First-principles data

thortveitite-type In$_{2}$Si$_{2}$O$_{7}$
functional: PBE0
clamped-ion dielectric permittivity ε(∞): 3.10
minimum optical phonon frequency at q = 0: 110 cm⁻¹
maximum zone-center phonon frequency with LO-TO splitting: 1220 cm⁻¹

chalcopyrite LiInTe$_{2}$ (I$\bar{4}$2d)
functional: r²SCAN
clamped-ion dielectric permittivity ε(∞): 6.43

ZnAl$_{2}$O$_{4}$ spinel
functional: r2SCAN0
clamped-ion dielectric permittivity ε(∞): 3.02
minimum optical phonon frequency at q = 0: 201 cm⁻¹
maximum zone-center phonon frequency with LO-TO splitting: 861 cm⁻¹

GaAlSb$_{2}$ (I$\bar{4}$2d)
functional: HSEsol
clamped-ion dielectric permittivity ε(∞): 11.55
minimum optical phonon frequency at q = 0: 63 cm⁻¹
maximum zone-center phonon frequency with LO-TO splitting: 330 cm⁻¹

CuZn2GaS4 (I-42m)
functional: r²SCAN
clamped-ion dielectric permittivity ε(∞): 6.29
minimum optical phonon frequency at q = 0: 87 cm⁻¹
maximum zone-center phonon frequency with LO-TO splitting: 378 cm⁻¹
average frequency of the IR-active modes: 278 cm⁻¹

LuYO$_{2}$(O$_{2}$) (P3m1)
functional: HSE06
clamped-ion dielectric permittivity ε(∞): 3.51
minimum optical phonon frequency at q = 0: 90 cm⁻¹
maximum zone-center phonon frequency with LO-TO splitting: 985 cm⁻¹

LuWO$_{4}$ (P2/c)
functional: HSE06, on the structure from r2SCAN+U
clamped-ion dielectric permittivity ε(∞): 4.60

CaY$_{2}$Te$_{4}$ (P2/m)
functional: HSE06
clamped-ion dielectric permittivity ε(∞): 6.83
minimum optical phonon frequency at q = 0: 53 cm⁻¹
maximum zone-center phonon frequency with LO-TO splitting: 216 cm⁻¹